First-principles data

Ca2GeSiN4 in I-4, No. 82, gap: G0W0, wavelength: 589, thickness: 500 by r2SCAN with independent particles and G0W0's gap => spread of the onset of absorption between polarisations 0.34 eV, absorption coefficient at 589 nm 0.00 per μm, electronic permittivity by independent particles 4.51, Abbe number 33.7
Cu2La2CaO6 in I4/mmm, No. 139, gap: HSE06, wavelength: 589, thickness: 500 by r2SCAN with independent particles and HSE06's gap => spread of the onset of absorption between polarisations 0.00 eV, absorption coefficient at 589 nm 0.00 per μm, limiting solar efficiency of a film 500 nm thick 1.2 %, electronic permittivity by independent particles 5.27, Abbe number 9.7
BeLiN in P2_1/c, No. 14, gap: HSE06, wavelength: 589, thickness: 500 by r2SCAN+rVV10 with independent particles and HSE06's gap => spread of the onset of absorption between polarisations 0.79 eV, absorption coefficient at 589 nm 0.00 per μm, electronic permittivity by independent particles 3.96, Abbe number 28.8
sodium metaborate in R-3c, No. 167, gap: HSE06, wavelength: 589, thickness: 500 by r2SCAN with independent particles and HSE06's gap => spread of the onset of absorption between polarisations 0.20 eV, absorption coefficient at 589 nm 0.00 per μm, electronic permittivity by independent particles 2.37, Abbe number 70.1